1. low-density a-InGaZnO$_4$ model with ρ = 4.75 g·cm⁻³, O atom (bonded to 1 In and 2 Ga at 1.81 to 2.15 Å), pristine structure from quench run 1: DFT-r2SCAN (remark: such values missed their lab check; a learned potential made the glass) oxygen-17 quadrupolar coupling C_Q 4.64 MHz, electric-field-gradient (EFG) asymmetry η 0.14
2. amorphous 1:3:6 indium-gallium-zinc oxide, O atom (bonded to 1 In, 1 Ga and 2 Zn; 2.93 Å from the defect) at an O vacancy (charge +2; the missing O was bonded to 1 In, 2 Ga and 1 Zn; nearest metals Zn at 2.3 Å, In at 2.6 Å, Ga at 2.8 Å, Ga at 2.9 Å and Ga at 3.1 Å): LAK on r2SCAN geometries (remark: such values missed their lab check; a learned potential made the glass) oxygen-17 quadrupolar coupling C_Q 1.86 MHz
3. amorphous 4:2:3 indium-gallium-zinc oxide, O atom (bonded to 3 In and 1 Zn; 3.36 Å from the defect) at interstitial H (charge +1; as a hydroxyl; nearest metals In at 2.6 Å, In at 2.6 Å, In at 2.7 Å, Ga at 2.8 Å and In at 3.0 Å): LAK on r2SCAN geometries (remark: such values missed their lab check; a learned potential made the glass) oxygen-17 quadrupolar coupling C_Q -2.28 MHz